Calculations on Rh$_2$AuSn$_2$ (P4/mbm, no. 127) with DFT-r2SCAN yield a density of states at the Fermi energy including spin-orbit interaction of 0.50 per eV per atom.